First-principles data

At the r2SCAN + T-matrix and Boltzmann transport level, $\mathrm{Se_{O}}$ in α-Al$_{2}$O$_{3}$ (orientationally averaged, 1×10²⁰ cm⁻³ defects in the +4 charge state, Se displaced on relaxation into an interstitial–vacancy-like pair, without phonon–carrier scattering) (remark: this method missed its lab check on dopants that give free carriers; the defect's scattering is probably a little low) shows a κ$_{ph}$ at 300 K for a 20 nm phonon-boundary scattering length of 8.83 W/(m K), a κ$_{ph}$ at 300 K for a 100 nm phonon-boundary scattering length of 12.7 W/(m K) and a κ$_{ph}$ at 300 K for a 1000 nm phonon-boundary scattering length of 18.3 W/(m K).